DFT results

Calculations on PdAl3Bi3 (I4mm) with PBEsol yield a formation energy per atom of -0.1 eV/atom.

With PBEsol, we obtain for YZn2Ga (Cmcm) a formation energy per atom of -0.5 eV/atom.

With SCAN, we obtain for SrZrSeO6 (P312) (remark: doubtful: it includes the strain energy of another functional's geometry) a formation energy per atom of -2.3 eV/atom.

Calculations on Heusler MnRu2Sb with r²SCAN-L yield a formation energy per atom of -0.2 eV/atom.

Calculations on Sr6Pt2Au (P-31m) with r2SCAN yield a formation energy per atom of -0.7 eV/atom.

Calculations on YSiGe (P-6m2) (P-6m2 chemical order, 100% hetero-pairs) with HSE06 (remark: doubtful: it includes the strain energy of another functional's geometry) yield a formation energy per atom of -0.5 eV/atom.

Calculations on HoIn2O4Cl (P4/mmm) with r2SCAN (remark: doubtful: the cell isn't fully relaxed) yield a formation energy per atom of -2.1 eV/atom.

With PBEsol, we obtain for Ca2TaPt4Si3 (P-4m2) a formation energy per atom of -0.9 eV/atom.

Calculations on HfBi2Sb (Cmc21) with AM05 yield a formation energy per atom of -0.1 eV/atom.

Calculations on Ru3CuAl4 (Cmmm) with r2SCAN yield a formation energy per atom of -0.7 eV/atom.

With SevenNet-l3i5 (machine-learned potential), we obtain for CuGaSi2O6 (R3) a formation energy per atom of -2.0 eV/atom.

With r²SCAN+rVV10, we obtain for MnNi6Ga (P-6m2) a formation energy per atom of -0.2 eV/atom.

With LDA, we obtain for ScPS2 (C2/c) (remark: doubtful: it includes the strain energy of another functional's geometry) a formation energy per atom of -1.1 eV/atom.

With revTPSS, we obtain for LiZr4TiGe4 (P4/m) (remark: doubtful: it includes the strain energy of another functional's geometry) a formation energy per atom of -0.8 eV/atom.

Calculations on Ru7RhNi2 (P3m1) with HSE06 yield a formation energy per atom of 0.1 eV/atom.

Calculations on TiSnN2H2 (P4mm) with LDA yield a formation energy per atom of -0.1 eV/atom.

Calculations on Cu2AlInO4 (R-3m) with SevenNet-l3i5 (machine-learned potential) yield a formation energy per atom of -1.5 eV/atom.

Calculations on Pb2MgZnSe4 (Pm) with HSE06 yield a formation energy per atom of -0.8 eV/atom.

Calculations on PtAuS2 (P2/m) with r2SCAN yield a formation energy per atom of -0.3 eV/atom.

With PET-OMat-S (machine-learned potential), we obtain for Pu2InSi (P4/mmm) (remark: not the ground state) a formation energy per atom of -0.3 eV/atom.

Calculations on KCuF6 (R-3) with PBEsol yield a formation energy per atom of -1.4 eV/atom.

With PET-OMat-S (machine-learned potential), we obtain for Sc4CuAuAg6 (I4mm) a formation energy per atom of -0.4 eV/atom.

With SG4, we obtain for AuGe4P2 (C2/m) a formation energy per atom of 0.0 eV/atom.

Calculations on LaCrB4 (Cmmm) with PBEsol yield a formation energy per atom of -0.5 eV/atom.